Computed values

Within optB88-vdW//rev-vdW-DF2, the reaction Ru(acac)3* → Ru(CH3C(O)CHC(CH2)O)(acac)2* + H* on Ru(0001) precovered with 1.3 acac per nm² (1.59 nm² cell, acac: acetylacetonate) (remark: the same calculation in rev-vdW-DF2 missed its lab check on clean surfaces' barriers; any barrier to entering the layer is left out) is found to have a transition-state level on the energy profile, with the gas-phase reactant as zero of -2.30 eV.
Within RPBE//rev-vdW-DF2, the reaction cyclo[CH2CH2CH2CH2CH2]* → cyclo[CH2CH2CH2CH2CH]* + H* on Mo/N-terminated β-Mo2N(001) is found to have a transition-state level on the energy profile, with the gas-phase reactant as zero of 1.24 eV.
Within r2SCAN+rVV10//rev-vdW-DF2, the reaction HCN* → CN* + H* on Si-terminated tetragonal WSi2(112) (remark: the same calculation in rev-vdW-DF2 missed its lab check) is found to have a transition-state level on the energy profile, with the gas-phase reactant as zero of -0.38 eV.
the reaction Co(iPr-amd)2* → Co(CH3CH(CH3)NC(CH3)NC(CH3)CH3)(iPr-amd)* + H* on Co/Si-terminated CoSi(100) (iPr-amd: N,N'-diisopropylacetamidinate) was studied in rev-vdW-DF2 (remark: this method missed its lab check), where its transition-state level on the energy profile, with the gas-phase reactant as zero equals -3.57 eV.
Within RPBE//rev-vdW-DF2, the reaction SiCl3CH3* → SiCl2CH3* + Cl* on Ru/Si-terminated CsCl-type RuSi(110) (remark: DFT didn't follow the whole path) is found to have a transition-state level on the energy profile, with the gas-phase reactant as zero of 1.44 eV.
dissociation of adsorbed SiCl$_{3}$I into SiCl$_{2}$I* and Cl* on Si-terminated TaSi$_{2}$(10$\bar{1}$2) was studied in RPBE//rev-vdW-DF2, where its transition-state level on the energy profile, with the gas-phase reactant as zero equals 0.95 eV.
dissociation of adsorbed SiH$_{4}$ into SiH$_{3}$* and H* on Si-terminated t-MoSi$_{2}$(112) (tetragonal) was studied in RPBE//rev-vdW-DF2, where its transition-state level on the energy profile, with the gas-phase reactant as zero equals 0.70 eV.
TiBr$_{4}$* → TiBr$_{3}$* + Br* on C49 TiSi$_{2}$(021) (Si-terminated, a < c < b setting) was studied in RPBE//rev-vdW-DF2 (remark: DFT didn't follow the whole path), where its transition-state level on the energy profile, with the gas-phase reactant as zero equals 0.56 eV.